DFT results

Calculations on InSbTe2S (space group Cm) with PBEsol+D3(BJ) (remark: doubtful: the gap is so narrow that the bands may be crossed or inverted) yield a computed energy band gap of 0.05 eV.
Calculations on a neutral Zr vacancy defect (site 1 of 3) in S3 Zr2 (space group No. 163) (40-atom cell, S-rich) with DFT (PBEsol) yield a defect formation enthalpy ΔHf of -0.68 eV.
Calculations on a nanosheet of Re1 S4 W1 (space group No. 59) (1 layer) with r2SCAN meta-GGA yield a work function Φ of 4.45 eV.
With r2SCAN meta-GGA, we obtain for the Ni1 Si1 Th1 (100) surface (space group No. 109) (8.1 Å film) an average nearest-neighbor distance of 2.513 Å, a film thickness (nucleus to nucleus) of 6.221 Å and a shortest interatomic distance of 2.262 Å.
Calculations on the ordered HgS0.5Te0.5 (110) surface (space group No. 122) (6.6 Å film) with r2SCAN+SOC yield a computed smallest direct gap of 1.036 eV.
Calculations on the Al1 Mg2 Pd5 (100) surface (space group No. 55) (5.4 Å film) with HSE06 hybrid DFT yield a work function Φ of 3.93 eV.
With DFT (PBEsol), we obtain for the (110) surface of Mn5FeCo4 (space group P4/mmm) (5.9 Å film) (remark: doubtful) a magnetic moment per atom of 1.74 μB per atom.
Calculations on Pt12HfIn7 (space group P3m1) (far pair) with DFT (PBEsol) (remark: doubtful: the reference from which the result counts may be unsound) yield an E_int of the pair (< 0 for attraction) of -0.581 eV.
With DFT (PBEsol), we obtain for the ordered AgCl0.5Br0.5 (010) surface (space group No. 42) (11.8 Å film) an ionisation energy of 6.03 eV.
Calculations on the (110) surface of Sc2HfGa (space group P4/mmm) (4.5 Å film) with r2SCAN+SOC yield a computed energy band gap of 0.00 eV.
With DFT-LDA, we obtain for the Co1 Te2 (110) surface (space group No. 12) (10.0 Å film) an electronic density of states near the Fermi level (within about 0.2 eV) of 0.685 states/eV per atom.
With DFT-LDA, we obtain for Cr2 V1 W1 (space group No. 225) an electronic density of states near the Fermi level (within about 0.4 eV) of 0.615 states/eV per atom.